BLYP run on TiMo (space group Pmmn), (010) surface, 4.4 Å film finished: workfunction = 3.6 eV